Crystal & Space group & System & Method & Remark & Result \\
\hline
Cu$_4$P$_2$Sr & R-3m & - & LDA & - & density of states within about 0.2 eV of the Fermi level 0.233 states/eV per atom \\
N$_2$Zr$_3$ & R-3m & - & r2SCAN & - & density of states within about 0.2 eV of the Fermi level 0.427 states/eV per atom \\
CLaMo$_2$Sn$_2$ & P4/mmm & - & vdW-DF3-opt2 & - & density of states within about 0.2 eV of the Fermi level 0.662 states/eV per atom \\
IrMo & P4/mmm & using the VIr cell parameters & HSE06 & - & density of states within about 0.2 eV of the Fermi level 0.324 states/eV per atom; mean Fermi velocity 10.23 10⁵ m/s \\
CGe$_2$Si$_5$ & R3m & - & GFN1-xTB (tight binding) & - & density of states within about 0.2 eV of the Fermi level 0.083 states/eV per atom \\
AgAsPd$_2$ & Fm-3m & using the Pd$_2$AgSb cell parameters & r2SCAN+rVV10 & - & density of states within about 0.2 eV of the Fermi level 0.423 states/eV per atom; mean Fermi velocity 6.533 10⁵ m/s \\
Nb$_2$PtS$_4$Se$_2$ & P3m1 & - & LDA & - & density of states within about 0.2 eV of the Fermi level 0.492 states/eV per atom \\
Ag$_5$Ti & P4/mmm & - & SCAN & doubtful: a missing or small moment may come from starting with too little spin, or none & density of states within about 0.2 eV of the Fermi level 0.673 states/eV per atom \\
Nb$_2$Tl & I4/mmm & - & PBEsol & - & density of states within about 0.2 eV of the Fermi level 0.830 states/eV per atom; mean Fermi velocity 3.396 10⁵ m/s \\
Cu$_2$MgSc & Fm-3m & (111)-plane biaxial strain: +2%, cell clamped out of plane & PBEsol & - & density of states within about 0.2 eV of the Fermi level 0.707 states/eV per atom; mean Fermi velocity 4.817 10⁵ m/s; energy relative to the unstrained cell 8.124 meV/atom; mean in-plane stress, positive in tension 3.908 GPa \\
AlCdGaSc & Pmmm & - & MS-PBEl & - & density of states within about 0.2 eV of the Fermi level 0.312 states/eV per atom; mean Fermi velocity 8.021 10⁵ m/s \\
InNi$_2$Si$_2$ & I4/mmm & using the MgNi$_2$Si$_2$ cell parameters & LDA & - & density of states within about 0.2 eV of the Fermi level 0.504 states/eV per atom \\
TaNi2Ga & P4/mmm & - & MS0 & - & density of states within about 0.2 eV of the Fermi level 0.674 states/eV per atom; mean Fermi velocity 4.799 10⁵ m/s \\
Ag$_3$AuCu$_2$Sn$_2$ & Amm2 & - & r2SCAN & - & density of states within about 0.2 eV of the Fermi level 0.257 states/eV per atom \\
RbReCl6 & R-3 & -1% biaxial strain in the (10-10) plane & PBEsol+SOC & - & density of states within about 0.2 eV of the Fermi level 0.520 states/eV per atom; largest spin moment on one atom 1.377 μB; largest orbital moment on one atom, in size 0.321 μB \\
Al$_3$Cu$_2$Rh & Cmmm & - & r2SCAN & - & density of states within about 0.2 eV of the Fermi level 0.219 states/eV per atom \\
Ti2Zn & P63/mmc & on the lattice of Ti2Al & AM05 & - & density of states within about 0.2 eV of the Fermi level 1.724 states/eV per atom; largest spin moment on one atom 0.000 μB \\
Ba2CuO2F2 & I4/mmm & +5.4% shear strain between [110] and [001] & HSE06 & - & density of states within about 0.2 eV of the Fermi level 0.085 states/eV per atom; energy relative to the unstrained cell 3.794 meV/atom; shear stress 1.406 GPa \\
BPt & P6$_3$/mmc & - & r2SCAN & - & density of states within about 0.2 eV of the Fermi level 0.449 states/eV per atom; mean Fermi velocity 5.852 10⁵ m/s \\
TmBi2O4Br & P4/mmm & -1.5% biaxial strain in the (001) plane & v2-sregTM & - & density of states within about 0.2 eV of the Fermi level 0.634 states/eV per atom; spin polarisation near the Fermi level -100 %; largest spin moment on one atom 1.913 μB \\
AlInNi$_2$Pt$_2$Ti$_2$ & P-4m2 & - & rev-vdW-DF2 & - & density of states within about 0.2 eV of the Fermi level 0.807 states/eV per atom \\
Ni7Al & I4/mmm & -0.75% biaxial strain in the (100) plane & HSE06 & - & density of states within about 0.2 eV of the Fermi level 0.275 states/eV per atom; spin polarisation near the Fermi level -8.16 %; largest spin moment on one atom 0.984 μB \\
Cr$_2$V & I4/mmm & - & PBEsol & - & density of states within about 0.2 eV of the Fermi level 0.490 states/eV per atom; mean Fermi velocity 5.613 10⁵ m/s; shear modulus (Hill average) 112.4 GPa; Young's modulus (Hill average) 294.2 GPa; elastic constant C11 487.5 GPa; elastic constant C12 138.2 GPa \\
AlGeSiTi$_2$ & Imm2 & - & PBEsol & - & density of states within about 0.2 eV of the Fermi level 0.524 states/eV per atom; shear modulus (Hill average) 78.34 GPa; Young's modulus (Hill average) 196.7 GPa; Poisson's ratio (Hill average) 0.256; longitudinal speed of sound in a polycrystal 7.001 km/s; transverse speed of sound in a polycrystal 4.011 km/s \\
C$_3$MoTa$_2$W & R3m & - & r2SCAN & - & density of states within about 0.2 eV of the Fermi level 0.457 states/eV per atom \\
FeHf$_4$Ni & P4/mmm & - & PBEsol & - & density of states within about 0.2 eV of the Fermi level 1.067 states/eV per atom; shear modulus (Hill average) 56.43 GPa; Young's modulus (Hill average) 150.0 GPa; elastic constant C11 250.6 GPa; elastic constant C12 89.80 GPa; elastic constant C13 112.4 GPa \\
AuMnO$_2$ & C2/m & using the AgMnO$_2$ cell parameters & PBEsol & - & density of states within about 0.2 eV of the Fermi level 0.206 states/eV per atom; mean Fermi velocity 2.428 10⁵ m/s; spin polarisation near the Fermi level 7.12 %; largest spin moment on one atom 3.310 μB \\
AlV$_5$ & Cmmm & - & rMS-RPBEl & - & density of states within about 0.2 eV of the Fermi level 1.009 states/eV per atom \\
Ag$_2$AlInZn$_2$Zr$_2$ & P-4m2 & - & HSE06 & - & density of states within about 0.2 eV of the Fermi level 0.272 states/eV per atom \\
CsSe$_2$V & C2/c & - & PBEsol & - & density of states within about 0.2 eV of the Fermi level 0.565 states/eV per atom; spin polarisation near the Fermi level -53.08 %; shear modulus (Hill average) 8.07 GPa; Young's modulus (Hill average) 21.05 GPa; largest spin moment on one atom 0.416 μB; Poisson's ratio (Hill average) 0.304 \\
NNi$_3$Sn & Pm-3m & under biaxial strain of -1.5% in the (111) plane & HISS & - & density of states within about 0.2 eV of the Fermi level 0.265 states/eV per atom \\
N$_5$Ta$_3$W$_2$ & P-6m2 & - & r2SCAN & - & density of states within about 0.2 eV of the Fermi level 0.347 states/eV per atom \\